First-principles data

When Al1 Ga2 Pd1 Sc4 [R-3m] is calculated with DFT (r2SCAN), the ⟨ε2^inter⟩ (800–2500 nm) is 27.

When Ir2 S3 [R-3c] is calculated with DFT (r2SCAN), the principal EFG component Vzz at the S site is -4.69 ×10²¹ V/m², the sulfur electric field gradient (EFG) asymmetry parameter is 0.11, the magnitude of e²qQ/h at the S site is 7.87 MHz and the max. NQR freq. (S) is 3.94 MHz.